Computed values

| compound | space group | theory | heat of formation [eV per atom] | experiment |
|---|---|---|---|---|
| BeV2O6 | P4_32_12, No. 96 | DFT-r2SCAN | -2.60 | - |
| Cs8Mn3F16 | P4/mmm, No. 123 | r²SCAN+U | -2.94 | - |
| Ca4U2O9 | P-3c1, No. 165 | DFT-r2SCAN | -3.45 | - |
| double perovskite Ba2CdReO6 | - | DFT-r2SCAN | -2.34 | - |
| hexagonal Al4SiC4 | - | DFT-r2SCAN | -0.09 | - |
| La2NiTcO6 | P2_1/c, No. 14 | r²SCAN+U | -2.75 | - |
| Na2MnO4 | Fd-3m, No. 227 | r²SCAN+U | -1.57 | Na2MnO4 (phase not stated): formation enthalpy = -1156 kJ/mol (298 K) |
| RhPtGa2 | Fm-3m | DFT-PBE | -0.54 | - |